Calculated properties

According to MGGAC, strontium ruthenium rhodium silicide (SrRuRhSi2) (I-4m2, No. 119) has a DOS within ~0.2 eV of EF of 0.416 states/eV per atom. At the r2SCAN+SOC level, ZrTi2Nb6 intermetallic (C2/m, No. 12) shows a DOS within ~0.2 eV of EF of 1.555 states/eV per atom. According to PBEsol+DMFT, vanadium molybdenum tantalum sulfide (VMo2TaS8) (P3m1, No. 156) has a largest screened d-shell local moment in the paramagnetic phase of 0.500 μ_B and a maximum equal-time d-shell moment of 1.820 μ_B. According to GW (G₀W₀@r2SCAN), SbIn3S6 (P2_1/m, No. 11) (remark: doubtful: the step to a band edge, which was taken from another method's bands, may not hold here) has a calculated bandgap energy of 2.4 eV. At the rev-vdW-DF2 level, a K(Sr) center in strontium zinc fluoride (SrZnF5) (C2/c, No. 15) (site fraction 1/4) (remark: doubtful: the average over energy may be far from the value at the Fermi level itself, and can even change the other way) shows a DOS within ~0.4 eV of EF of 0.837 states/eV per atom. According to GGA-PBEsol, a neutral Vac(P) center (next to 1 Au, 1 P and 2 Pd) in palladium gold phosphide (Pd3AuP8) (R-3, No. 148) (vs. pure elements, 24 atoms/cell) has a formation energy E_f of 1.7 eV. According to GGA-PBEsol, the (11-20) surface of CdSnS2 (P63mc) (6.0 Å film) has an electron affinity (EA) of 3.5 eV. At the r²SCAN level, Mg6Sn5Bi (Immm) shows a DOS within ~0.4 eV of EF of 0.411 states/eV per atom. According to r²SCAN, the (110) WSnS3Te surface (Imm2, No. 44) (10.5 Å thick film) has an E_vac − EF of 5.2 eV. At the r2SCAN+SOC level, an Au(Pt) center in PtCu6 intermetallic (R-3m, No. 166) (site fraction 1/4) shows a DOS within ~0.4 eV of EF of 0.297 states/eV per atom. According to r²SCAN, a neutral Vac(Pt) center (12-fold site) in platinum thallium arsenide (Pt5TlAs) (P4/mmm, No. 123) (28-atom simulation cell) has a DOS within ~0.4 eV of EF of 0.257 states/eV per atom. At the PET-OMat-S (machine-learned potential) level, strontium calcium zinc silicide (SrCaZn2Si2) (P-3m1, No. 164) shows an atomic volume of 23 Å³/atom. According to HSE, the (11-20) BaRhTeO6 surface (P312, No. 149) (10.5 Å thick film) (remark: doubtful: a missing or small moment may come from starting with too little spin, or none) has a maximum site-projected spin moment of 0.000 μ_B. According to HSE, the (11-20) face of sodium lithium strontium phosphide (Na2Li2SrP2) (R-3m, No. 166) (8.8 Å thick film) has a mean nearest-neighbour distance of 2.654 Å, a z_max − z_min of the slab's atomic positions of 7.168 Å and a closest atom–atom distance of 2.360 Å. According to N12, a neutral Vac(Si) center in Fe6GeSi (P4/mmm, No. 123) (vs. pure elements, 32 atoms/cell) (remark: doubtful: it includes the strain energy of another functional's geometry) has a formation energy E_f of 3.8 eV. According to HSE, IrCo3Ni2 intermetallic (P3m1, No. 156) (remark: doubtful: it includes the strain energy of another functional's geometry) has a formation energy of 0.0 eV per atom.